Calculated properties

We ran PBE spin-spin tensor on VV⁰ in 3C-SiC with back Sn at (−2, +0.2, −2)% strain and found that its axial zero-field splitting is 1550 MHz and its E (ZFS) is 32.1 MHz.
We ran VASP (PBE) on NV⁻ in diamond with cap Si+Si at (+2, +2, 0)% strain and found that its axial zero-field splitting is 2395 MHz, its E (ZFS) is 545 MHz, its contact hyperfine parameter a for ¹³C on site C1 is 84.4 MHz and its dipolar coupling constant b for ¹³C on site C1 is 29.2 MHz.